First-principles data

In-Ga-Zn oxide (amorphous, 1:1:4 metal atomic ratio), O atom (neighbours Zn at 1.91 Å (which has 3 O), Zn at 1.97 Å (4 O), Zn at 2.01 Å (4 O), Zn at 2.03 Å (3 O); 2.7 Å from the defect) at an O vacancy (charge +1; the missing O was bonded to 4 Zn; nearest metals Zn at 1.9 Å, Zn at 2.1 Å, Zn at 2.3 Å, Zn at 3.1 Å and In at 3.5 Å) / LAK on r2SCAN geometries (remark: a learned potential made the glass; this form is never the stable one in HSE06) / s contribution to the local spin moment in the PAW sphere 0.010 electrons / p-orbital spin population in the atom's PAW sphere 0.088 electrons